Formula	Space group	System	Theory	Remark	Result
CaZnPH	P63mc	-	PBEsol	-	Debye temperature derived from elastic moduli 489.8 K
intermetallic CrFeCoGa	F-43m, #216	(110) slab, 6.0 Å thick	PBEsol	doubtful	density of states within about 0.2 eV of the Fermi energy 1.158 states/eV per atom; spin polarization near E_F 19.06 %; largest on-site spin moment 1.423 μ_B
Zr2In9	P-3m1	Nb substituting for Zr, 1 in 6	r²SCAN-L	-	density of states within about 0.4 eV of the Fermi energy 0.436 states/eV per atom
Ga6PSb5	Pm	neutral Sb vacancy (site 1 of 5), 24-atom cell, from the pure elements	PBEsol	-	formation energy 2.55 eV